Simulation summary

LaZn2GeSb (space group No. 129)
functional: DFT (PBEsol)
DOS near EF (about ±0.2 eV): 0.390 states/eV per atom

Co6Cu3AlIn2 (space group No. 12)
functional: PET-OMat-S (machine-learned potential)
formation energy: 0.1 eV atom⁻¹